Formula	Symmetry	Case	Theory	Remark	Result	experiment
TiSbSe2Te2	Pm	-	DFT (PBE)	-	density of states within about 0.2 eV of the Fermi energy 0.375 states/eV per atom	-
orthorhombic ordered SnS0.2Se0.4Te0.4	Imm2	-	DFT-LDA	-	formation energy -0.31 eV/atom	-
TiO2-II	Pbcn	-0.8% strain applied along the [001] axis	DFT (PBEsol)	-	reciprocal of the direction-averaged inverse hole effective mass 1.512 m0; E_strain 0.588 meV atom⁻¹; σ_uniaxial (tensile > 0) -2.073 GPa	unstrained TiO2 (anatase, I41/amd): hole mass 0.8 m_e (298 K)
β-AgBiSe2	-	ε_biax = -1.2% in the (11-20) plane	DFT (PBEsol)	-	E_strain 2.074 meV atom⁻¹; ⟨σ∥⟩ (tension positive) -1.156 GPa	-
InGa3PAs3	Pmm2	-1.5% uniaxial strain along [010]	DFT (PBE)	-	E_strain 1.726 meV atom⁻¹; σ_uniaxial (tensile > 0) -1.523 GPa	-
rhombohedral NaBiH6	R-3	-	DFT (PBE)	doubtful	average volume per atom 13.9 Å3/atom	-
post-perovskite CaRhO3	-	-	DFT (PBEsol)	-	average volume per atom 11.0 Å3/atom	-
ZrTe5	-	freestanding sheet, +2.4% in-plane biaxial strain	r2SCAN meta-GGA	-	nearest-neighbor distance averaged over all atoms 2.899 Å; thickness d from the bottommost to the topmost atom 5.397 Å; smallest first-neighbour distance of zirconium 2.997 Å; distance from zirconium to the furthest atom in its first coordination sphere 3.043 Å	-
double perovskite Cs2NaYCl6	-	-	DFT (PBE)	doubtful	reciprocal of the direction-averaged inverse hole effective mass 1.973 m0	-
rhombohedral PbCdSeTe	R3m	(0001)-plane biaxial strain: -1.5%, cell clamped out of plane	DFT (PBE)	doubtful: the gap is so narrow that the bands may be crossed or inverted	computed direct band gap 0.859 eV	-
Ti2CSi	Pmmn	at 3 GPa	DFT (PBEsol)	-	density of states within about 0.2 eV of the Fermi energy 0.383 states/eV per atom	-
trigonal Ge3C	P-3m1	-	PET-MAD-S 1.6 (machine-learned potential)	without LO-TO splitting	highest optical phonon frequency at Γ 711 cm-1	-
1T'-MoTe2	-	+1% strain applied along the [010] axis	DFT-LDA	-	density of states within about 0.4 eV of the Fermi energy 0.373 states/eV per atom	-
rhombohedral ordered AlAs0.5Sb0.5	R3m	(10-10)-plane biaxial strain: +2.4%, cell clamped out of plane	DFT (PBE)	-	lowest optical phonon frequency at Γ (imaginary shown as negative) 63.00 cm-1	-
orthorhombic ordered Mg0.75Zn0.25O	Imm2	-	DFT (PBE)	-	formation energy -2.37 eV/atom	-
Fe5Zn3Cr4O16	C222	-	PBE+U	-	average volume per atom 11.1 Å3/atom	-